β-Si3N4 (space group P63/m), Cr on Si's site, net spin 1 μB at charge +1 and 2 μB at charge 0 by HSE06 hybrid DFT (remark: such values missed their lab check) → lattice relaxation energy in charge state +1, starting from the relaxed structure of charge state 0 0.64 eV, SHR in charge state +1, from the geometry of charge state 0 7.5, ħΩ (charge +1, +1/0 configuration coordinate) 74 meV, lattice relaxation energy in charge state 0, starting from the relaxed structure of charge state +1 0.70 eV, SHR in charge state 0, from the geometry of charge state +1 8.1, ħΩ (charge 0, +1/0 configuration coordinate) 76 meV
monoclinic HfO2 (space group P21/c), C on O's site next to interstitial H, on the O site with 3 Hf neighbours at a mean 2.08 Å, net spin 0 μB at charge +1 and 1 μB at charge 0 by HSE06 hybrid DFT (remark: it has rearranged away from the named sites; a lower electronic state was found; one charge is never the lowest (negative U); such values missed their lab check) → lattice relaxation energy in charge state +1, starting from the relaxed structure of charge state 0 2.35 eV
wurtzite gallium mononitride (space group P6_3mc, #186), rhenium-for-gallium substitution, net magnetization 0 μB (q = +4), 1 μB (q = +3) by HSE06 hybrid DFT (remark: an unsure charge correction; such values missed their lab check) → lattice relaxation energy in charge state +4, starting from the relaxed structure of charge state +3 0.60 eV, SHR in charge state +4, from the geometry of charge state +3 12, ħΩ (charge +4, +4/+3 configuration coordinate) 44 meV, lattice relaxation energy in charge state +3, starting from the relaxed structure of charge state +4 0.62 eV, SHR in charge state +3, from the geometry of charge state +4 12, ħΩ (charge +3, +4/+3 configuration coordinate) 45 meV
α-quartz SiO2 (space group P3221), P on O's site, net spin 1 μB at charge +4 and 0 μB at charge +3, in a metastable form at charge +4 by DD-r2SCAN (remark: it has rearranged away from the named sites; one charge is never the lowest (negative U); an unsure charge correction; such values missed their lab check) → lattice relaxation energy in charge state +4, starting from the relaxed structure of charge state +3 2.50 eV, lattice relaxation energy in charge state +3, starting from the relaxed structure of charge state +4 2.82 eV
diamond cubic Si (space group Fd-3m), Mg on Si's site, net spin 3 μB at charge +1 and 2 μB at charge 0 by r2SCAN meta-GGA (remark: the spin is unsure; one charge would lose its carrier to a band; such values missed their lab check) → lattice relaxation energy in charge state +1, starting from the relaxed structure of charge state 0 0.04 eV, SHR in charge state +1, from the geometry of charge state 0 1.3, ħΩ (charge +1, +1/0 configuration coordinate) 32 meV, lattice relaxation energy in charge state 0, starting from the relaxed structure of charge state +1 0.04 eV, SHR in charge state 0, from the geometry of charge state +1 1.4, ħΩ (charge 0, +1/0 configuration coordinate) 32 meV
4H-carborundum, boron at an interstitial site, spin-polarized, total moment 0 μB at charge state +3 and 1 μB at charge state +2, not the lowest-energy structure but a metastable one at charge state +2 by r2SCAN meta-GGA (remark: such values missed their lab check) → lattice relaxation energy in charge state +3, starting from the relaxed structure of charge state +2 0.89 eV